Calculated properties

When near-interface oxygen vacancy in a-HfO₂/a-InGa₃Zn₂O₈ (0.7 Å into the amorphous InGa3Zn2O8 from interface 2, at a site bonded to 1 Ga + 1 Hf + 1 Zn) is calculated with HSE (remark: one site in one model; shallow levels aren't counted; a lower structure may be missing), the most stable charge state over the full E_F range of the a-InGa₃Zn₂O₈ bandgap is 2 e.